Simulation summary

formula & symmetry & system & functional & remark & result \\
\hline
the gas-phase ion-pair formation e⁻ + Ni(CO)3(OH2) → Ni(CO)3⁻ + H2O⁺ + e⁻ & - & - & B2GP-PLYP-D3(BJ)//ωB97X-D3(BJ) & not checked against measurements; spin-contaminated & thermodynamic threshold (T = 0 K) 12.02 eV \\
Zn at the (11-24)[1-100] symmetric tilt grain boundary in hcp Ru & - & one solute atom per 0.65 nm² & r²SCAN & not checked against measurements; the host has moments that may be an artifact & ΔE_seg,FS from substitutional bulk Ru, minimum-energy site on either fracture surface, negative if bound -1.89 eV \\
GaAl7N8 & Cm & Ti on Al's site, an ordered alloy, on the 4b site with 4 N neighbours at a mean 1.89 Å & HSE & this method missed its lab check & upper limit of the stable charge-state range 1 e; lowest stable charge state -1 e \\
amorphous InGaZnO4 & - & Ga atom (bonded to 4 O; 3.72 Å from the defect) at an O vacancy (charge +2; the missing O was bonded to 1 Ga and 3 Zn; nearest metals Zn at 2.1 Å, Zn at 2.6 Å, Zn at 2.7 Å, Ga at 2.9 Å and In at 3.5 Å) & r²SCAN & such values missed their lab check; a learned potential made the glass & nuclear quadrupole coupling constant C_Q of ⁷¹Ga 22.9 MHz; EFG tensor asymmetry 0.34 \\
Sn_5 on clean α-Al2O3(0001) & - & most favorable adsorption geometry found, cluster unreacted with the surface & rev-vdW-DF2 & the same calculation in r2SCAN+rVV10 missed its lab check; the program warned about an electronic state; the flat form isn't level & E_bind per atom, free-atom reference (positive = stable) 2.96 eV \\
monoclinic P21/c ZrO2 co-doped with Sc (12.5%) and Nb (12.5%) on the cation sublattice & - & zero external stress, random alloy modelled by one Zr24Sc4Nb4O64 SQS & GGA-PBEsol & not checked against measurements & relative energy (polar Pca2_1 phase = 0) -53.4 meV per formula unit \\
H2Se on clean CoSi2(111) with a Si-Co-Si trilayer termination & - & adsorbed without dissociation, 0.91/nm² & vdW-DF2 & at best metastable, as a reacted form is lower in r2SCAN+rVV10 & shortest Se(adsorbate)-Co(surface) bond length 2.57 Å \\
Nb(CH3NCH2)(N(CH3)2)4 adsorbed on Si-terminated NbSi2(10-12) & - & - & rev-vdW-DF2 & - & q_Bader(ads) -0.86 e; work function shift on adsorption at 1 adsorbate per 2.05 nm² -1.45 eV; highest-frequency harmonic mode of the adsorbate 3075 cm⁻¹ \\
AlN(10-10), with one NH2 on each top Al and one H on each top N & - & band of the wag of NH2 bonded to Al (3 modes per cell) at the reacting site after the step N-H* + MoO2Cl2 → N-MoO2Cl* + HCl, 0.9 nm² cell & GGA-PBEsol & the product may have lower forms; less sure, as it couples to atoms that were held & intensity-weighted mean harmonic frequency 653 cm⁻¹ \\
amorphous SiO2 surface bearing 4.1 OH groups per nm² & - & reaction O-H* + RuCp2 → O-Ru(C5H5)* + CpH (RuCp2 = bis(cyclopentadienyl)ruthenium), 10 Pa gas pressure, 1.45 nm² cell & transition-state theory on ωB97M-V//r2SCAN+rVV10 & r2SCAN+rVV10 missed its lab check on sticking probabilities; includes a surface proton's move; one patch of a glass that a learned potential made; the reference surface relaxed to a lower form; the slab has a lower form & log10 of the back-reaction rate constant in s⁻¹ at 250 °C 11.6 \\
Si dangling bond (backed by two Ge and one Si) with added CH3 near the interface of HfO2/SiO2 on Si0.75Ge0.25(001) strained to Si & - & 0.6-Å depth in Si0.75Ge0.25 relative to interface 4, where the lower (001) face of Si0.75Ge0.25 meets SiO2 & HISS & one site in one model; the site was built around H, so may be tight; a lower structure may be missing; not checked against measurements & passivation reaction energy (negative if exothermic) exchanging atoms with graphite and H2 molecules (Fermi level at mid-gap of Si0.75Ge0.25) -1.13 eV; passivation reaction energy (negative if exothermic) from CH4, releasing 1/2 H2 (Fermi level at mid-gap of Si0.75Ge0.25) 0.32 eV \\
gas-phase reaction AlH2Et → AlHEt + H & - & - & PBE0-D3(BJ) & - & reactant Al-H distance to the leaving group 1.591 Å; total Wiberg-Mayer bond order to the leaving ligand 0.92; k_rel (relaxed force constant) of the bond undergoing dissociation 205 N/m; net Bader charge on the leaving group in the reactant -0.74 e; electronic bond dissociation energy without fragment relaxation 348 kJ/mol \\
the aqueous cleavage of the Si-O bond of Si(OSiH3)2(SiH3)-OSiH3 (a cluster model of silicon's native oxide) by HF & - & 3 further explicit waters, etchant at 1 mol/L, associative path & PBE0-D3(BJ)/SMD//B3LYP-D4 & this method missed its lab check; the change with temperature is unreliable & decadic logarithm of the Eyring–Polanyi rate per bond in s⁻¹ at 80 °C with etchant at 1 mol dm⁻³ 1.9 \\
gas-phase reaction TiH4 → TiH3 + H & - & - & a collision-limit estimate on ωB97M-V//PBE0-D3(BJ) & not checked against measurements & log10 of the upper-bound first-order rate constant (s⁻¹) in the high-pressure limit at 200 °C -7.7; log10 of the upper-bound first-order rate constant (s⁻¹) in the high-pressure limit at 300 °C -3.3; log10 of the upper-bound first-order rate constant (s⁻¹) in the high-pressure limit at 400 °C -0.3 \\
O migration (outward) at TaSi2(10-12) (Si termination) & - & O_sub → O_ads at 1.0 atoms nm⁻², minimum-energy sites, subsurface site taken within the first 2.15 Å & RPBE on rescaled rev-vdW-DF2 geometries & not checked against measurements; a lower route may have been missed & zero-point-exclusive overall barrier height 0.74 eV \\
amorphous multicomponent oxide with In, Ga and Zn cations in a mole ratio of 2:1:1 & - & O atom (bonded to 1 In and 2 Ga; 3.88 Å from the defect) at interstitial H (charge -1; as H on metal; nearest metals In at 1.8 Å, In at 1.9 Å, Ga at 2.8 Å, In at 3.4 Å and Ga at 3.5 Å) & r²SCAN & such values missed their lab check; a learned potential made the glass; usually not the lowest form at this charge & ¹⁷O quadrupole coupling C_Q (eQV_zz/h) 4.43 MHz; EFG tensor asymmetry 0.43 \\
the gas-phase dissociation Mo(CO)5(N2)⁺ → Mo(CO)4(N2)⁺ + CO & - & - & ωB97M-V//ωB97X-D3(BJ) & not checked against measurements; far from the other functionals & ΔE of dissociation at 0 K 1.44 eV \\
F at an interstitial site in amorphous Ga-Zn oxide (Ga:Zn = 1:5 at. ratio) & - & fluoride when the charge is -1, F bridging Ga, Zn and Zn at 1.99, 2.13 and 2.19 Å respectively, Fermi level at the CB minimum, chemical potential set by ½F2 & HISS & a learned potential made the glass; not checked against measurements; one site in one model & defect formation energy E^f[X^q] for q = -1 -3.81 eV \\
amorphous WO3 with 4.1 OH per nm² (a model of tungsten's native oxide), carrying the product of Mo(CO)6 → Mo(CO)5* + CO & - & reaction Mo(CO)5* + H2 → Mo(CO)5(H2) (which leaves the surface), surface cell area 1.46 nm² & HSE06-D3(BJ)//r2SCAN+rVV10 & not checked against measurements; one patch of a glass that a learned potential made; the precursor's own reaction is doubtful & energy barrier with respect to the adsorbed state 0.53 eV; energy of the transition state with respect to the separated reactants 0.39 eV; reaction energy to the adsorbed products, relative to the separated reactants -0.08 eV; overall energy change of reaction from isolated reactants to isolated products 0.64 eV; product desorption energy 0.72 eV \\
reaction SiN(CH3)2* + H* → HN(CH3)2* + Si* on Si-terminated C49-TiSi2(021) (axes a < c < b) & - & - & RPBE//rev-vdW-DF2 & the saddle is only one stage's, and another may be higher; DFT didn't follow the whole path & E_TS − E_IS, with the reactants adsorbed separately as the initial state 1.12 eV \\
reaction of [Ir(H2O)6]³⁺ with NH3 in water to yield [Ir(NH3)(H2O)5]³⁺ and H2O & - & - & ωB97M-V/SMD//B3LYP-D4 with 12 explicit outer waters plus a DLPNO-CCSD(T) correction found without them & the same calculation in ωB97M-V/SMD missed its lab check; the method's mean absolute error on like measurements is 2.3 log units & log K for binding at 25 °C 13.2 \\
SiH3(NiPr2) on Si(100)-(2×1) where every dimer carries one NH2 on one atom and one H on the other, the NH2 always on the same side of the row & - & adsorbed without dissociation, 0.85/nm² & HSE06-D3//r2SCAN+rVV10 & not checked against measurements & energy of adsorption, negative when adsorption is favorable -0.60 eV \\
amorphous Ga2O3 & - & O atom (bonded to 3 Ga; 3.15 Å from the defect) at interstitial H (charge -1; as a hydroxyl; nearest metals Ga at 2.5 Å, Ga at 2.5 Å, Ga at 2.8 Å, Ga at 3.0 Å and Ga at 3.0 Å) & HSE06 on r2SCAN geometries & such values missed their lab check; a learned potential made the glass; metals trap two of the electrons, and in HSE06 such forms are almost never as stable as charge +1; includes a lasting rearrangement of the glass & ¹⁷O quadrupole coupling C_Q (eQV_zz/h) 5.80 MHz \\
B2 RuAl & - & Sb incorporated on the Al sublattice & GGA-PBEsol & not checked against measurements & Ω_rel 6.0 Å^3; strain derivative of the formation energy under tensile biaxial strain in the (001) plane -87 meV/%; formation energy change per unit tensile strain under [100] uniaxial stress -29 meV/% \\
a-Ga-Zn-O (cation ratio Ga:Zn = 5:1) & - & O atom (bonded to 2 Ga and 1 Zn; 3.90 Å from the defect) at an O vacancy holding one H (charge -1; as H on metal; the missing O was bonded to 3 Ga; nearest metals Ga at 1.6 Å, Ga at 1.8 Å, Ga at 2.1 Å, Ga at 3.4 Å and Ga at 3.4 Å) & r²SCAN & such values missed their lab check; a learned potential made the glass; metals trap two of the electrons, and in HSE06 such forms are almost never as stable as charge +1; the sign means little, as η is near 1 & ¹⁷O quadrupole coupling C_Q (eQV_zz/h) 5.51 MHz; EFG tensor asymmetry 0.95 \\
Ir(111) with a quarter monolayer of O adsorbed at fcc hollows in a (2×2) pattern & - & W atom (bonded to 6 F, and to O of the surface) of intact adsorbed WF6, 0.98 nm⁻² coverage & r2SCAN ΔSCF on r2SCAN+rVV10 geometries & its lab check passed, but had no case like this; partly dissociated, with a bond stretched by over 18%; its calibration, in a metal, may not carry over; a bond of the surface opens; less sure for a transition metal in a compound & binding energy of the W 4f7/2 photoemission line (zero at the Fermi level, calibrated using one measured line) 34.84 eV \\
gaseous YH2(NH2) & - & name: amidodihydridoyttrium & binary-encounter-Bethe (BEB) theory on Hartree-Fock orbitals with an ωB97M-V threshold & not checked against measurements; Hartree-Fock's electronic state may differ from DFT's & peak total electron-impact ionisation cross-section 8.51 Å²; electron energy at the ionization cross section maximum 64 eV \\
unsupported 5-cation-layer HfO2 (111) slab cleaved from the monoclinic P21/c phase & - & HF adsorbed on both faces, 4 per 49 Å² on each & r2SCAN+rVV10 & not checked against measurements & average Bader charge on the cations of cation plane 1, counting inwards from the surface (mean of the two sides) 2.69 e; average Bader charge on the cations of cation plane 2, counting inwards from the surface (mean of the two sides) 2.65 e; average Bader charge on the cations of cation plane 3, counting inwards from the surface (mean of the two sides) 2.66 e \\
bare Pt(111) & - & full inhibitor layer of trimethoxy(propyl)silane (bound by Si(nPr)(OMe)3 → SiC6H15O3* + ½ H2), 1.67 nm² cell, 1.8 molecules per nm² & RPBE//r2SCAN+rVV10 & r2SCAN+rVV10 missed its lab check on layers' densities and losses & mean energy of reaction per molecule 1.58 eV; reaction energy of putting back the most weakly held molecule 1.90 eV \\
single aluminum adatom on bare TiN(111) ending in Ti & - & - & transition-state theory on RPBE with rev-vdW-DF2's prefactor & the same calculation in r2SCAN+rVV10 missed its lab check on barriers; the program warned about an electronic state; the slab's magnetism may be an artefact & adatom hop rate per path along the easy diffusion direction at 25 °C 6.5e+09 s⁻¹; adatom hop rate per path along the easy diffusion direction at 100 °C 2.4e+10 s⁻¹; adatom hop rate per path along the easy diffusion direction at 250 °C 1e+11 s⁻¹ \\
the gas-phase ligand exchange GeCl4 + AlH3 → GeHCl3 + AlH2Cl & - & - & transition-state theory with Eckart tunneling on ωB97M-V//ωB97X-D3(BJ) & not checked against measurements; part of the path wasn't followed, so the barrier may be higher; overstated, as the saddle lies below the reactants & log₁₀ reaction probability per collision (100 °C, high-pressure limit) -3.0; log₁₀ reaction probability per collision (200 °C, high-pressure limit) -3.2; log₁₀ reaction probability per collision (300 °C, high-pressure limit) -3.3; log₁₀ reaction probability per collision (400 °C, high-pressure limit) -3.4 \\
gaseous WSF & - & name: fluorosulfidotungsten & ωB97M-V without VV10//ωB97X-D3(BJ) & not checked against measurements & mean static electronic polarisability 9.46 Å^3 \\